Within ωB97M-V//ωB97X-D3(BJ), gaseous Au(NH3) (name: amminegold) is found to have a Au 6s share of the extra electron's orbital in the fragmented anion of 98 % and a root-mean-square radius of the extra electron's orbital in the fragmented anion of 2.0 Å. the gas-phase reaction SiCl4 + (CH3)3CNH2 → SiCl3NHC(CH3)3 + HCl was studied in r2SCAN-D4//ωB97X-D3(BJ) (remark: the same calculation in ωB97M-V missed its lab check on activation energies), where its activation enthalpy at 298 K (from separated reactants, singlet path) equals 48.0 kJ/mol. Diethylzinc adsorbed on a-Al2O3 (7.2 OH/nm²) (surface cell area 1.11 nm², p = 10 Pa) was studied in transition-state theory on ωB97M-V//r2SCAN+rVV10 (remark: not checked against measurements; one patch of a glass that a learned potential made; the slab has a lower form), where its log10 of the equilibrium fractional coverage by the intact molecule, ignoring reactions (250 °C) equals -2.8. a regular O atom near the interface of amorphous Al2O3 on bixbyite In2O3(001) (3.1 Å into the amorphous Al2O3 from interface 2, total charge +1, reaction: O-H → H on another O, sought towards the channel's middle) was studied in r2SCAN + harmonic transition-state theory (remark: one path at one site in one model; may include a change elsewhere in the stack; an end point may not be fully relaxed; only H's modes are counted; no tunnelling; not checked against measurements), where its kinetic isotope effect on the forward rate, hydrogen over deuterium (at 125 °C) equals 3.8 and its kinetic isotope effect on the forward rate, hydrogen over deuterium (at 400 °C) equals 2.4. Within a mean-field microkinetic model on r2SCAN+rVV10//rev-vdW-DF2 (worse than guessing on published processes), AB-type thermal ALD of Mo on the Mo(110) substrate (A = Mo(N(CH3)2)4, B = CH3OH) (doses: 10 Pa for 2 s then 100 Pa for 10 s, with 5 s purges) (remark: this model missed its lab check; the model has no sink for the precursor's carbon, so any that stays limits growth; saturation is unsure, as dense layers rebuild the surface; no growth of Mo, with solid C favoured; that may be false, as this functional puts deposition too far uphill; not yet steady) is found to have a net Mo growth per cycle (100 °C) of 0.00 atoms/nm² and a net Mo growth per cycle (200 °C) of 0.00 atoms/nm². An H atom (of a hydroxyl; nearest O at 0.996 and 1.62 Å; its O has In at 2.09 Å (which has 5 O), In at 2.14 Å (6 O), In at 2.52 Å (7 O)) at interstitial H (charge +1; as a hydroxyl; nearest metals Zn at 2.5 Å, In at 2.6 Å, In at 2.6 Å, In at 2.7 Å and Ga at 2.9 Å) in a-InGaZnO4 (low density, 5.53 g/cc) was studied in LAK on r2SCAN geometries (remark: such values missed their lab check, which had only other elements; a learned potential made the glass), where its quadrupole coupling C_Q of ²H equals 0.196 MHz and its field-gradient asymmetry η equals 0.03. Within LAK on r2SCAN geometries, an O atom (bonded to 2 In, 1 Ga and 1 Zn at 2.04 to 2.11 Å) in amorphous oxide with a metal composition of In:Ga:Zn = 2:1:1 (melt-quench model no. 3, without defects) (remark: such values missed their lab check; a learned potential made the glass) is found to have a quadrupole coupling C_Q of ¹⁷O of 2.97 MHz. The etch step (*O)Si(CH3)3 + HF(g) + NH3(g) → (*O)SiF(CH3)2 + CH4(g) + NH3(g) (HF replacing CH3, with NH3 as the proton's relay) on α-cristobalite SiO2(101) with 2.4 OSiMe3 and 2.4 OH per nm² (1.63 nm² cell) was studied in transition-state theory on ωB97M-V//r2SCAN+rVV10 (remark: r2SCAN+rVV10 missed its lab check on barriers; a higher saddle may lie on the way), where its log10 of the rate constant of crossing the barrier in s⁻¹ (from the adsorbed state, 25 °C) equals -23.7, its log10 of the rate constant of crossing the barrier in s⁻¹ (from the adsorbed state, 250 °C) equals -8.1 and its log10 of the rate constant of crossing the barrier in s⁻¹ (from the adsorbed state, 600 °C) equals 0.3. Within r2SCAN, HfO2 (polar orthorhombic, No. 29) doped with La and Nb on 6.25% and 6.25% of the cation sites respectively ((001) film, in-plane biaxial strain +2%, a single quasi-random Hf28La2Nb2O64 configuration) (remark: not checked against measurements) is found to have a mean static permittivity (at fixed strain) of 28.4, a static permittivity normal to the film (at fixed strain) of 29.5, a mean optical permittivity of 4.77, a static permittivity along the long axis a (at fixed strain) of 21.5, a static permittivity along b (at fixed strain) of 34.3 and a static permittivity along the polar axis c (at fixed strain) of 29.5. A Cl_As center in cubic boron arsenide (space group F-43m) was studied in HSE06, where its highest stable charge equals 2 e and its lowest stable charge equals 0.00 e. Within RPBE, bismuth cluster containing 4 atoms, supported on copper(111) (without surface reaction) (remark: the same calculation in r2SCAN+rVV10 missed its lab check; a larger cell may hold a lower, longer shape) is found to have an energy of the heaped or upright form less the flat-lying form of 1.60 eV. Within CCSD(T)//ωB97X-D3(BJ), the gas-phase ion-pair formation e⁻ + Ge(O)H2 → Ge(O)H⁺ (rearranged) + H⁻ + e⁻ (remark: not checked against measurements) is found to have a thermochemical threshold energy at 0 K of 7.95 eV. Within HSE06-D3(BJ)//r2SCAN+rVV10, the reaction O-H* + Ru(tmm)(CO)3 → O-Ru(CO)3(tmm·H)* (Ru(tmm)(CO)3 = tricarbonyl(trimethylenemethane)ruthenium) at a full inhibitor layer of 3-hexyne (bound by hexyne + H* → C6H11*; 2.7 per nm²) on a-TiO2 (4.1 OH/nm²) (1.46 nm² supercell) (remark: not checked against measurements; one patch of a glass that a learned potential made) is found to have a transition-state energy (relative to the separated reactants) of 1.73 eV, an activation barrier (from the adsorbed state) of 2.24 eV, a shift of the transition-state energy by the inhibitor (inhibited less uninhibited surface, each at its best site) of 1.51 eV and a reaction energy (from the separated reactants to the adsorbed products) of 0.66 eV. interstitial O in amorphous In-Ga-Zn oxide (In:Ga:Zn = 3:1:1) (at a site where it rests at charge 0 as a peroxide ion, with O bonded to Ga at 2.08 Å, In at 2.11 Å, and O bonded to In at 2.18 Å, In at 2.24 Å, In at 2.43 Å, Fermi level at the conduction band minimum, against ½O2) was studied in HSE06 (relaxed in HSE06) (remark: a learned potential made the glass; not checked against measurements, and a related check on crystals missed; one site in one model; a lower form of another sort isn't counted), where its formation energy (charge -1) equals 0.35 eV. Within PBEsol, a Ti_Al center in IrAl (space group Pm-3m) (remark: not checked against measurements) is found to have a formation energy relative to that of Ti's most stable site (extreme Ir-rich limit, where a native defect costs no energy) of 0.00 eV, a formation energy relative to that of Ti's most stable site (extreme Al-rich limit, where a native defect costs no energy) of 0.00 eV and a formation energy relative to that of Ti's most stable site (chemical potentials midway between their two extremes) of 0.00 eV. A Cu_i center in α-germanium monotelluride (space group R3m) was studied in r2SCAN+rVV10 with HSE06 band edges + a hydrogenic model with r2SCAN's band mass (remark: a lower state may be missing; spin-orbit coupling matters here, and is left out; less sure for a partly filled d or f shell; this method missed its lab check), where its transition level above valence band (+1/0) equals 0.72 eV and its transition level below conduction band (+1/0) equals 0.00 eV. Within B2GP-PLYP-D3(BJ)//ωB97X-D3(BJ), the gas-phase dissociative electron attachment e⁻ + HfCpH2 → HfCpH + H⁻ (remark: not checked against measurements; a ground state's spin is unsure; a structure keeps a stray imaginary mode) is found to have a thermochemical threshold energy at 0 K of 2.59 eV. Within PBEsol + Boltzmann transport with a constant mean free path, SrAu2Ge2 (space group I4/mmm) (at the r2SCAN equilibrium geometry) (remark: not checked against measurements) is found to have a transverse orbital magnetoresistance Δρ/ρ (averaged over three axes, with field times mean free path at 100 T nm) of 1.1 %, a transverse orbital magnetoresistance Δρ/ρ (averaged over three axes, with field times mean free path at 1000 T nm) of 28 %, a longitudinal orbital magnetoresistance Δρ/ρ (averaged over three axes, with field times mean free path at 100 T nm) of 0.26 % and a longitudinal orbital magnetoresistance Δρ/ρ (averaged over three axes, with field times mean free path at 1000 T nm) of 7.6 %. Within optB88-vdW//rev-vdW-DF2, cyclo[CH(SiCl2)CHCHCHCH]/NbSi2(10-12) adsorption system (Si-terminated surface) (remark: the same calculation in rev-vdW-DF2 missed its lab check) is found to have a formation energy (against HCl(g), SiH4(g), CH4(g) and H2(g)) of 2.59 eV. Within transition-state theory with Eckart tunneling on ωB97M-V//ωB97X-D3(BJ) (ωB97X-V for some structures), the gas-phase abstraction Ni(tmeda)Cl2 + SiH3 → Ni(tmeda)Cl + SiH3Cl (tmeda: tetramethylethylenediamine) (remark: not checked against measurements; in ωB97M-V at 300 °C it's limited by collisions, so only an upper bound; overstated, as the saddle lies below the reactants) is found to have a log10 of the rate constant in cm³ molecule⁻¹ s⁻¹ (100 °C, high-pressure limit) of -9.4, a log10 of the rate constant in cm³ molecule⁻¹ s⁻¹ (200 °C, high-pressure limit) of -9.3, a log10 of the rate constant in cm³ molecule⁻¹ s⁻¹ (300 °C, high-pressure limit) of -9.3 and a log10 of the rate constant in cm³ molecule⁻¹ s⁻¹ (400 °C, high-pressure limit) of -9.2. Within r2SCAN+rVV10, a short-circuited ZrN(111)/Hf0.5Zr0.5O2(001)/ZrN(111) capacitor with a polar Pca2_1 film and Zr-terminated electrodes (8 cation layers, ordered alloy, rock-salt ZrN strained to match the film, abrupt interfaces, single domain, polarization referenced to cubic fluorite) (remark: not checked against measurements; the electrode is strained by up to 6.7%) is found to have an out-of-plane strain in the film's middle (relative to the bulk at the same in-plane lattice) of 0.2 %. Within RPBE//rev-vdW-DF2, the surface reaction COOH(a) → CO(a) + OH(a) over Ni-terminated Ni2Si(100) (δ phase, axes b < a < c) (remark: not checked against measurements) is found to have a reaction energy (each species adsorbed separately) of -1.03 eV. the aqueous cleavage of the Sb-O bond of Sb(OH)2-OSb(OH)2 (a cluster model of the native oxide of a III-V compound of Sb) by HCl (3 additional explicit water molecules, 1 M preassociated etchant, associative pathway) was studied in ωB97M-V/C-PCM//B3LYP-D4 (remark: this method missed its lab check; in ωB97M-V/SMD it lies below a neighboring minimum, so is no barrier from that side), where its Gibbs energy of the first transition state relative to the separated reactants (Sb-Cl forms and H transfer, 25 °C) equals 3.4 kJ/mol. The removal of one surface atom as GaF3(g) on restructured β-Ga2O3(010) surface, fluorinated with terminal and bridge-bonded F, onto which 2.9 HF per nm² have been adsorbed (1.37 nm² surface cell) was studied in HSE06//r2SCAN+rVV10 (remark: not checked against measurements; a rebuilt layer, which a real surface needn't reach; an upper bound), where its removal energy (at the easiest site found, with any ligands taken from the surface) equals 3.01 eV.